* GaGeP [P3m1]: r²SCAN average volume per atom 21 Å³ per atom